Computed values

Q: What does PET-OMat-S (machine-learned potential) give for orthorhombic Y2NiPdGa [Imm2]?
A: The K0 is 90 GPa.

Task: estimate the MACE-MPA-0 (machine-learned potential) result for Ni4Rh5Cu [P4/mmm].
Answer: average volume per atom 12.9 Å^3/atom

Task: estimate the DFT-PBEsol result for HfTi2Cu [P4/mmm].
Answer: K0 125 GPa

Task: estimate the DFT-r2SCAN result for Pb2CdSnTe4 [Imm2].
Answer: E_form -0.41 eV per atom